DFT results

ScNiLiAl (F-43m) was studied in DFT (r2SCAN), where its DOS within ~0.2 eV of EF equals 0.847 states/eV per atom, its mean Fermi speed equals 2.846 10⁵ m/s, its Hill-averaged shear modulus GH equals 56.11 GPa, its aggregate Young's modulus Y (VRH) equals 140.5 GPa, its C11 equals 158.5 GPa and its C12 equals 62.07 GPa.

HfTaSnTe6 (P3m1) (uniaxial strain ε = +3% along [11-20]) was studied in r2SCAN+D3(BJ), where its DOS within ~0.2 eV of EF equals 0.425 states/eV per atom, its ΔE vs. the undeformed cell equals 5.586 meV/atom and its uniaxial normal stress (compression negative) equals 1.962 GPa.

Within DFT (r2SCAN), LuCu5 (P6/mmm) (with the lattice vectors of LuNi5) is found to have a DOS within ~0.2 eV of EF of 0.472 states/eV per atom.

ZrNiGe4 (P4/mmm) (ε_biax = +1% in the (001) plane) was studied in DFT-PBEsol, where its DOS within ~0.2 eV of EF equals 0.449 states/eV per atom, its ΔE vs. the undeformed cell equals 1.243 meV/atom and its direction-averaged in-plane stress σip (positive for tension) equals 1.341 GPa.

ScGe2 (Cmcm) ([100]–[001] shear strain: +1.12%) was studied in HISS, where its DOS within ~0.2 eV of EF equals 0.303 states/eV per atom, its ΔE vs. the undeformed cell equals 0.614 meV/atom and its shear stress τ equals 0.979 GPa.

Within DFT (r2SCAN), Ti2WAl2 (C2/m) (ε_biax = +2.4% in the (001) plane) is found to have a DOS within ~0.2 eV of EF of 0.730 states/eV per atom, a ΔE vs. the undeformed cell of 17.09 meV/atom and a direction-averaged in-plane stress σip (positive for tension) of 6.758 GPa.

CrRu2Ir6 (C2/m) was studied in HSEsol, where its DOS within ~0.2 eV of EF equals 0.656 states/eV per atom.

TaPt2S2Se4 (P3m1) (+2% uniaxial strain along [11-20], other dimensions held) was studied in DFT (LDA), where its DOS within ~0.2 eV of EF equals 0.284 states/eV per atom.

Sn2Cd3SeTe4 (I4mm) was studied in hybrid DFT (HSE06), where its DOS within ~0.2 eV of EF equals 0.138 states/eV per atom.

Within r2SCAN-L, Sc4PAsSb2 (P2/m) is found to have a DOS within ~0.2 eV of EF of 0.171 states/eV per atom.

Within WC, Sc4ZrCd5 (P4/mmm) is found to have a DOS within ~0.2 eV of EF of 1.069 states/eV per atom.

Within DFT (r2SCAN), IrCu3 (C2/m) (ε_biax = +1% in the (001) plane) is found to have a DOS within ~0.2 eV of EF of 0.642 states/eV per atom, a mean Fermi speed of 3.920 10⁵ m/s, a ΔE vs. the undeformed cell of 1.309 meV/atom and a direction-averaged in-plane stress σip (positive for tension) of 1.864 GPa.

Within GAM, NbCo3Ti2 (P4/mmm) is found to have a DOS within ~0.2 eV of EF of 0.875 states/eV per atom.

Within DFT-PBEsol, InNbPt2 (P4/mmm) is found to have a DOS within ~0.2 eV of EF of 0.690 states/eV per atom.

Y2CuZn4Ga3 (P-4m2) (ε_biax = +1% in the (100) plane) was studied in r2SCAN+SOC, where its DOS within ~0.2 eV of EF equals 0.321 states/eV per atom, its ΔE vs. the undeformed cell equals 2.027 meV/atom and its direction-averaged in-plane stress σip (positive for tension) equals 1.786 GPa.

Sr2Zn4Ga3Sn (P-4m2) (ε_biax = +2.4% in the (110) plane) was studied in optB86b-vdW, where its DOS within ~0.2 eV of EF equals 0.358 states/eV per atom.

Within MS1, HfAlS2 (R-3m) (with the lattice vectors of HfInS2) is found to have a DOS within ~0.2 eV of EF of 0.406 states/eV per atom and a mean Fermi speed of 5.930 10⁵ m/s.

Within MS2, rocksalt YP is found to have a DOS within ~0.2 eV of EF of 0.078 states/eV per atom.

Co4PdAl5 (P4/mmm) was studied in MVS, where its DOS within ~0.2 eV of EF equals 0.367 states/eV per atom.

NiPdHg2 (P4/mmm) was studied in DFT-PBEsol, where its DOS within ~0.2 eV of EF equals 0.381 states/eV per atom.

Zr6RuSi2 (P-62m) was studied in DFT (r2SCAN), where its DOS within ~0.2 eV of EF equals 1.056 states/eV per atom, its Hill-averaged shear modulus GH equals 45.30 GPa, its aggregate Young's modulus Y (VRH) equals 121.5 GPa, its C11 equals 197.3 GPa, its C12 equals 73.27 GPa and its C13 equals 117.2 GPa.

Within OFR2, RuCu3Al5 (I-4m2) (uniaxial strain ε = +1.2% along [100]) is found to have a DOS within ~0.2 eV of EF of 0.473 states/eV per atom.

Within hybrid DFT (HSE06), CuAg2Se (C2/m) is found to have a DOS within ~0.2 eV of EF of 0.131 states/eV per atom.

Within TM, Sc4P3S (Cmmm) is found to have a DOS within ~0.2 eV of EF of 0.216 states/eV per atom.